{"compound": "a-HfO2 with a surface OH coverage of 6.7 per nm²", "system": "reaction O-H* + SiMe2(C2H4CF3)(NMe2) → O-SiMe2(C2H4CF3)* + HNMe2 (SiMe2(C2H4CF3)(NMe2) = (dimethylamino)dimethyl(3,3,3-trifluoropropyl)silane), 1.19 nm² surface unit cell, gas-phase pressure of 10 Pa", "method": "transition-state theory on rev-vdW-DF2//r²SCAN+rVV10", "remark": "this method missed its lab check on sticking probabilities; a higher saddle may lie on the way; an upper limit; one patch of a glass that a learned potential made", "Arrhenius activation energy for reaction from the adsorbed state (250 °C) [eV]": 0.83, "decadic logarithm of the rate coefficient in s⁻¹ for reaction out of the adsorbed state at 250 °C": 4.2, "lg of the reactive collision probability at the surface at 250 °C": -7.2}
{"compound": "methylated a-SiO2 (SiOCH model) with 2.8 Si-CH3 and 1.4 OH per nm²", "system": "reaction O-H* + Cu(dmap)2 → O-Cu(dmap)* + Hdmap (Cu(dmap)2 = bis(1-dimethylamino-2-propoxo)copper), 1.45 nm² surface unit cell, gas-phase pressure of 10 Pa", "method": "transition-state theory on optB88-vdW//r²SCAN+rVV10", "remark": "not checked against measurements; one patch of a glass that a learned potential made; the slab may have a lower form", "Arrhenius activation energy for desorption of the gaseous product at 250 °C [eV]": 1.07, "log10 k in s⁻¹ for the product desorption step at 250 °C": 9.0}
{"compound": "clean Ru(0001)", "system": "reaction [C6H15O3Si]* + Ru(PhEt)(Et-chd) → [C6H15O3Si]Ru(PhEt)* + Et-chd (Ru(PhEt)(Et-chd) = (1-ethyl-1,4-cyclohexadiene)(ethylbenzene)ruthenium) at a full inhibitor layer of trimethoxy(propyl)silane (bound by Si(nPr)(OMe)3 → SiC6H15O3* + ½ H2; 1.9 per nm²), 1.57 nm² surface unit cell, gas-phase pressure of 10 Pa", "method": "transition-state theory on rev-vdW-DF2//r²SCAN+rVV10", "remark": "not checked against measurements; from a constrained structure, not a true saddle; the products lie above the transition state; with estimated vibrations", "lg of the reactive collision probability at the surface at 250 °C": -22.1}
{"compound": "clean W(110)", "system": "reaction Ru(tmm)(CO)3 → C7H5O3Ru* + H* (by C-H scission; Ru(tmm)(CO)3 = tricarbonyl(trimethylenemethane)ruthenium) at a full inhibitor layer of aniline (bound by aniline → C6H6N* + ½ H2; 2.7 per nm²), less one molecule per cell,, 1.48 nm² of surface per supercell", "method": "r²SCAN+rVV10", "remark": "not checked against measurements", "ΔETS (vs. separated reactants) [eV]": -2.70, "ΔE‡ (from the adsorbed state) [eV]": 0.53, "TS energy on the inhibited surface relative to that on the uninhibited surface, each at its best site [eV]": 3.08, "ΔE, separated reactants → adsorbed products [eV]": -3.56}
{"compound": "clean (100) surface of TiN", "system": "reaction RuCpEt(CO)2 → Ru(C5H5)Et(CO)* + CO* (RuCpEt(CO)2 = dicarbonyl(cyclopentadienyl)(ethyl)ruthenium) at a full inhibitor layer of aniline (bound by aniline → C6H6N* + ½ H2; 4.5 per nm²), 1.78 nm² of surface per supercell", "method": "rev-vdW-DF2//r²SCAN+rVV10", "remark": "not checked against measurements; from a constrained structure, not a true saddle", "ΔETS (vs. separated reactants) [eV]": 3.59, "ΔE‡ (from the adsorbed state) [eV]": 4.00, "TS energy on the inhibited surface relative to that on the uninhibited surface, each at its best site [eV]": 3.78}
{"compound": "Cu(100), with half a layer of Cl in fourfold hollows (c(2×2))", "system": "MoO2Cl2 adsorbed, 1.01 nm² cell", "method": "RPBE//r²SCAN+rVV10", "remark": "not checked against measurements", "adsorption energy of the intact molecule, negative when bound [eV]": 0.29}